Calculated properties

amorphous InGaZnO₄ cooled from the melt at 3 K/ps, H atom (of a hydroxyl; nearest O at 0.990 and 1.76 Å; its O has In at 2.17 Å (which has 6 O), In at 2.18 Å (6 O), In at 2.37 Å (4 O)) at interstitial H (charge -1; as a hydroxyl; nearest metals Zn at 2.2 Å, In at 2.6 Å, Ga at 2.6 Å, In at 2.7 Å and In at 2.8 Å) / HSE06 on r2SCAN geometries (remark: such values missed their lab check, which had only other elements; a learned potential made the glass; metals trap two of the electrons, and in HSE06 such forms are almost never as stable as charge +1; includes a lasting rearrangement of the glass) / C_Q (e²qQ/h) of ²H: 0.217 MHz / quadrupolar asymmetry: 0.10